Calculated properties

Crystal & Symmetry & System & Method & Surface energy [J/m2] \\
\hline
tetragonal ZrCu2Si2 & #139 & (110) surface plane & DFT-r2SCAN & 1.6 \\